{"formula": "hydroxylated rutile SnO2(110) with terminal OH groups at 4.7 per nm² and bridging OH groups at 4.7 per nm²", "case": "S atom (in CH3O3S; bonded to 3 O and C; accepting an H bond from O) of the adsorbed product of the step OH* + MeSO3H → O3SMe* + H2O, coverage 0.78 per nm²", "xc": "HSE06 ΔSCF on r²SCAN+rVV10 geometries", "remark": "not checked against measurements; the product may have lower forms", "EB(S 2p3/2) − EB(S 2p3/2, S bonded to 3 O and C in gas-phase MeSO3H) [eV]": -1.31}
{"formula": "TiO2(101) (anatase, clean surface)", "case": "S atom (bonded to 2 C, and to Ti of the surface) of intact adsorbed thiophene, coverage 0.86 per nm²", "xc": "PBEsol ΔSCF on r²SCAN+rVV10 geometries", "remark": "not checked against measurements", "core-level S 2p3/2 binding-energy shift (relative to S bonded to 2 C in gaseous thiophene) [eV]": -0.44}